First-principles data

Compound; Space group; Case; Method; Remark; Formation energy [eV]
In3Al5P6Sb2; Cm; neutral vacant P site (Va_{P}) (site 1 of 6), 48-atom supercell, referenced to the pure elements; r²SCAN+D4+SOC; doubtful: it includes the strain energy of another functional's geometry; 4.56
InGa4Al2As7; R3m; neutral vacant Ga site (Va_{Ga}) (site 3 of 4), 42-atom supercell, referenced to the pure elements; r2SCAN meta-GGA; doubtful; 3.81
SrRh6GeAs3; P-6m2; neutral As vacancy, 33-atom cell, from the pure elements; r2SCAN meta-GGA; -; 2.86
Ag4Cu; I4/mmm; neutral Ag vacancy (next to 8 Ag and 4 Cu), 25-atom cell, Cu-rich; DFT (PBEsol); -; 1.23
Mg3NiIn3Ge2; P31m; neutral antisite Ge on the Mg sublattice (Ge_{Mg}), 27-atom supercell, referenced to the pure elements; DFT (PBEsol); -; 0.74
Pb7Se4Te3; Cm; neutral antisite Se on the Pb sublattice (Se_{Pb}) (site 2 of 7), 42-atom supercell, referenced to the pure elements; OFR2; doubtful: it includes the strain energy of another functional's geometry; 2.38
Pb4S3Se; Cmmm; neutral vacant Pb site (Va_{Pb}) (site 2 of 4), 32-atom supercell, referenced to the pure elements; HSE06 hybrid DFT; doubtful: it includes the strain energy of another functional's geometry; 2.87
TiNbW2Al12; Pmmm; neutral Nb-on-W antisite, 32-atom cell, from the pure elements; r2SCAN meta-GGA; -; -1.36
LaYAl2; Fm-3m; neutral vacant Y site (Va_{Y}), 32-atom supercell, referenced to the pure elements; PET-MAD-S 1.6 (machine-learned potential); -; 2.45
Ga9NAs8; P31m; neutral antisite As on the Ga sublattice (As_{Ga}) (site 1 of 4), 36-atom supercell, referenced to the pure elements; r²SCAN+D3(BJ); doubtful: it includes the strain energy of another functional's geometry; 1.68
Ga2Al5P4As3; R3m; neutral vacant Al site (Va_{Al}) (site 1 of 5), 42-atom supercell, referenced to the pure elements; DFT (PBEsol); doubtful: it relaxed to a cell whose proportions differ from the given one's by over 8%; 5.04
La2Au4AgGe3; P-4m2; neutral Ge-on-Au antisite (site 2 of 3), 30-atom cell, from the pure elements; r²SCAN-L; doubtful: it includes the strain energy of another functional's geometry; 0.84
Co4InSe8; F-43m; neutral antisite In on the Co sublattice (In_{Co}), 26-atom supercell, referenced to the pure elements; HSE06 hybrid DFT; doubtful: it includes the strain energy of another functional's geometry; 0.20
Ti5Ge3; Fmmm; neutral H in an interstitial position (H_{i}), 32-atom simulation cell, Ti-rich chemical potentials; HSE06 hybrid DFT; doubtful: it includes the strain energy of another functional's geometry; -1.18
HfTiRh6; P4/mmm; neutral antisite Ti on the Hf sublattice (Ti_{Hf}), 32-atom supercell, referenced to the pure elements; DFT (PBEsol); -; 0.37
Nb2Co3Cu; R-3m; neutral vacant Cu site (Va_{Cu}), 24-atom supercell, referenced to the pure elements; SevenNet-l3i5 (machine-learned potential); -; 1.08